DFT results

NiSO4 (nickel sulphate) (space group Cmcm, no. 63) by Boltzmann equation in the hybrid HSE06 (remark: without scattering by spins) -> ratio of largest to smallest principal lattice thermal conductivity at 300 K from the phonon Boltzmann equation at the HSE06 level 1.43, lattice contribution to the thermal conductivity at 300 K, minimized over direction (Boltzmann equation, HSE06 hybrid functional) 6.52 W/m·K, average κL at 300 K (HSE06, BTE) 7.82 W/m·K
PdCrF6 (space group P-1, no. 2) by Boltzmann equation in the hybrid HSE06 (remark: without scattering by spins) -> ratio of largest to smallest principal lattice thermal conductivity at 300 K from the phonon Boltzmann equation at the HSE06 level 1.67, lattice contribution to the thermal conductivity at 300 K, minimized over direction (Boltzmann equation, HSE06 hybrid functional) 7.10 W/m·K, HSE06 lattice thermal conductivity κ_lat at 300 K, averaged over x, y and z 9.38 W/m·K
Ag2GaAlTe4 (space group I-4) by Boltzmann equation in the hybrid HSE06 -> ratio of largest to smallest principal lattice thermal conductivity at 300 K from the phonon Boltzmann equation at the HSE06 level 1.04, lattice contribution to the thermal conductivity at 300 K, minimized over direction (Boltzmann equation, HSE06 hybrid functional) 1.95 W/m·K, mode-averaged relative phonon linewidth ⟨Γ/ω⟩ (HSE06 + BTE, 300 K) 2.36 %, HSE06 lattice thermal conductivity κ_lat at 300 K, averaged over x, y and z 2 W/m·K
MgCr2O4 (magnesium chromite) (space group Fd-3m, no. 227) by Boltzmann equation in the hybrid HSE06 (remark: without scattering by spins) -> ratio of largest to smallest principal lattice thermal conductivity at 300 K from the phonon Boltzmann equation at the HSE06 level 1.00, lattice contribution to the thermal conductivity at 300 K, minimized over direction (Boltzmann equation, HSE06 hybrid functional) 60.43 W/m·K, average κL at 300 K (HSE06, BTE) 60.43 W/m·K
MgNi4O8 (space group R-3m) by Boltzmann equation in the hybrid HSE06 (remark: without scattering by spins, k-mesh untested) -> ratio of largest to smallest principal lattice thermal conductivity at 300 K from the phonon Boltzmann equation at the HSE06 level 4.96, lattice contribution to the thermal conductivity at 300 K, minimized over direction (Boltzmann equation, HSE06 hybrid functional) 8.44 W/m·K, HSE06 lattice thermal conductivity κ_lat at 300 K, averaged over x, y and z 30.73 W/m·K
wolframite-type manganese molybdate by Boltzmann equation in the hybrid HSE06 (remark: without scattering by spins) -> ratio of largest to smallest principal lattice thermal conductivity at 300 K from the phonon Boltzmann equation at the HSE06 level 3.06, lattice contribution to the thermal conductivity at 300 K, minimized over direction (Boltzmann equation, HSE06 hybrid functional) 1.56 W/m·K, HSE06 lattice thermal conductivity κ_lat at 300 K, averaged over x, y and z 3.1 W/m·K
Ba2NiWO6 (barium nickel tungstate) (space group Fm-3m, no. 225) by Boltzmann equation in the hybrid HSE06 (remark: without scattering by spins) -> ratio of largest to smallest principal lattice thermal conductivity at 300 K from the phonon Boltzmann equation at the HSE06 level 1.00, lattice contribution to the thermal conductivity at 300 K, minimized over direction (Boltzmann equation, HSE06 hybrid functional) 5.62 W/m·K, HSE06 lattice thermal conductivity κ_lat at 300 K, averaged over x, y and z 5.62 W/m·K
SnV3O9 (space group Cc, no. 9) by Boltzmann equation in the hybrid HSE06 (remark: without scattering by spins) -> ratio of largest to smallest principal lattice thermal conductivity at 300 K from the phonon Boltzmann equation at the HSE06 level 1.22, lattice contribution to the thermal conductivity at 300 K, minimized over direction (Boltzmann equation, HSE06 hybrid functional) 1.15 W/m·K, HSE06 lattice thermal conductivity κ_lat at 300 K, averaged over x, y and z 1.2 W/m·K
Ca3MnO4 (space group C2/m, no. 12) by Boltzmann equation in the hybrid HSE06 (remark: without scattering by spins) -> ratio of largest to smallest principal lattice thermal conductivity at 300 K from the phonon Boltzmann equation at the HSE06 level 1.38, κL along the lowest-κL direction (HSE06, 300 K) 3.73 W/m·K, average κL at 300 K (HSE06, BTE) 4.33 W/m·K
SrCrF4 (space group I4/mcm, no. 140) by Boltzmann equation in the hybrid HSE06 (remark: without scattering by spins) -> ratio of largest to smallest principal lattice thermal conductivity at 300 K from the phonon Boltzmann equation at the HSE06 level 1.13, lattice contribution to the thermal conductivity at 300 K, minimized over direction (Boltzmann equation, HSE06 hybrid functional) 3.46 W/m·K, HSE06 lattice thermal conductivity κ_lat at 300 K, averaged over x, y and z 3.6 W/m·K
CaZn7O8 (space group P3m1) by Boltzmann equation in the hybrid HSE06 -> ratio of largest to smallest principal lattice thermal conductivity at 300 K from the phonon Boltzmann equation at the HSE06 level 1.06, lattice contribution to the thermal conductivity at 300 K, minimized over direction (Boltzmann equation, HSE06 hybrid functional) 15.97 W/m·K, mode-averaged relative phonon linewidth ⟨Γ/ω⟩ (HSE06 + BTE, 300 K) 1.30 %, HSE06 lattice thermal conductivity κ_lat at 300 K, averaged over x, y and z 16.3 W/m·K
Mg2VO3 (space group P-3m1, no. 164) by Boltzmann equation in the hybrid HSE06 (remark: without scattering by spins) -> ratio of largest to smallest principal lattice thermal conductivity at 300 K from the phonon Boltzmann equation at the HSE06 level 1.35, lattice contribution to the thermal conductivity at 300 K, minimized over direction (Boltzmann equation, HSE06 hybrid functional) 23.76 W/m·K, HSE06 lattice thermal conductivity κ_lat at 300 K, averaged over x, y and z 29.4 W/m·K
SrCaMnO4 (space group I4mm) by Boltzmann equation in the hybrid HSE06 (remark: without scattering by spins) -> ratio of largest to smallest principal lattice thermal conductivity at 300 K from the phonon Boltzmann equation at the HSE06 level 1.75, lattice contribution to the thermal conductivity at 300 K, minimized over direction (Boltzmann equation, HSE06 hybrid functional) 3.26 W/m·K, average κL at 300 K (HSE06, BTE) 4.91 W/m·K, average lattice thermal conductivity at 300 K for a grain size of 50 nm (HSE06) 3.4 W/m·K
LiSi2N3 (space group Cmc21, no. 36) by Boltzmann equation in the hybrid HSE06 -> ratio of largest to smallest principal lattice thermal conductivity at 300 K from the phonon Boltzmann equation at the HSE06 level 1.37, lattice contribution to the thermal conductivity at 300 K, minimized over direction (Boltzmann equation, HSE06 hybrid functional) 50.15 W/m·K, mode-averaged phonon linewidth normalized by frequency at 300 K with the HSE06 hybrid functional 0.4 %, average κL at 300 K (HSE06, BTE) 61.63 W/m·K
Ni3(AsO4)2 (space group Cmce) by Boltzmann equation in the hybrid HSE06 (remark: without scattering by spins) -> ratio of largest to smallest principal lattice thermal conductivity at 300 K from the phonon Boltzmann equation at the HSE06 level 1.33, lattice contribution to the thermal conductivity at 300 K, minimized over direction (Boltzmann equation, HSE06 hybrid functional) 10.96 W/m·K, HSE06 lattice thermal conductivity κ_lat at 300 K, averaged over x, y and z 12.74 W/m·K
PbGd2Se4 (space group P2/m, no. 10) by Boltzmann equation in the hybrid HSE06 (remark: without scattering by spins) -> ratio of largest to smallest principal lattice thermal conductivity at 300 K from the phonon Boltzmann equation at the HSE06 level 1.81, κL along the lowest-κL direction (HSE06, 300 K) 0.75 W/m·K, average κL at 300 K (HSE06, BTE) 1.08 W/m·K